DFT results

gas-phase reaction [BaF2]2 → 2 BaF2 by a collision-limit estimate on r²SCAN-D4//PBE0-D3(BJ) (remark: not checked against measurements) => log₁₀ of the upper-bound high-pressure-limit rate coefficient in s⁻¹ at 200 °C -6.6, log₁₀ of the upper-bound high-pressure-limit rate coefficient in s⁻¹ at 300 °C -2.3, log₁₀ of the upper-bound high-pressure-limit rate coefficient in s⁻¹ at 400 °C 0.7